Crystal  System  Functional  Remark  Result
gas-phase reaction HF + cyclo[OSiH2OSiH2] → HOSiH2OSiH2F  second reactant: a molecular model of a siloxane ring of two Si; surface modeled: silica  ωB97M-V//ωB97X-D3(BJ)  not checked against measurements  Δ$_r$H(298 K) -165.6 kJ mol⁻¹; Gibbs free energy of the products relative to the reactants at 100 °C and 1 bar -129.5 kJ mol⁻¹; Gibbs free energy of the products relative to the reactants at 200 °C and 1 bar -118.8 kJ mol⁻¹; Gibbs free energy of the products relative to the reactants at 300 °C and 1 bar -107.9 kJ mol⁻¹; Gibbs free energy of the products relative to the reactants at 400 °C and 1 bar -96.9 kJ mol⁻¹
Ga$_2$O$_3$ (amorphous)  H atom (neighbours Ga at 1.65 Å (which has 4 O), Ga at 1.70 Å (4 O); nearest O at 2.35 and 2.46 Å) at an O vacancy holding one H (charge 0; as H on metal; the missing O was bonded to 3 Ga; nearest metals Ga at 1.7 Å, Ga at 1.8 Å, Ga at 2.4 Å, Ga at 3.0 Å and Ga at 3.2 Å)  LAK on r2SCAN geometries  a learned potential made the glass; this form is never the stable one in HSE06  s-orbital spin population in the atom's PAW sphere 0.000 electrons
hydroxylated monoclinic HfO$_2$(-111) surface (2.3 terminal OH/nm², 2.3 bridging OH/nm²)  Si atom (in Cl5Si2; bonded to 3 Cl and Si, and to O of the surface) of reacted Si2Cl6 (split into Cl5Si2 (on Hf and O) and Cl (on Hf)), coverage 0.76 × 10¹⁴ cm⁻²  PBEsol ΔSCF on r2SCAN+rVV10 geometries  not checked against measurements; other products may be lower  Si 2p3/2 binding energy shift relative to Si bonded to 3 Cl and Si in gas-phase Si$_2$Cl$_6$ -1.65 eV
amorphous In-Ga oxide (In:Ga = 1:5)  O atom (bonded to 3 Ga; 2.87 Å from the defect) at an O vacancy (charge 0; the missing O was bonded to 1 In and 3 Ga; nearest metals Ga at 1.3 Å, In at 2.2 Å, Ga at 2.4 Å, Ga at 3.0 Å and In at 3.5 Å)  HSE06 on r2SCAN geometries  such values missed their lab check; a learned potential made the glass  C_Q(¹⁷O) 6.02 MHz